Formula	Symmetry	Method	Mean atomic volume [Å^3/atom]
InAg2CuP2O8	C2/m, no. 12	hybrid DFT (HSE06)	12
Sn3Se4	C2/m	SevenNet-0 (machine-learned potential)	29
Ta5Nb3N8	Amm2	r2SCAN+D3(BJ)+SOC	11
HgPb2Br4	C2/m	DFT (PBEsol)	37
CuBSTe	I212121, no. 24	PET-OMat-S (machine-learned potential)	18
Zn2Cd3S2Se3	R3m, no. 160	DFT (PBEsol)	24
TbPd2Ge2	I4/mmm	DFT (r2SCAN)	18
Ti2CoIrAs2	P-4m2	DFT (PBEsol)	16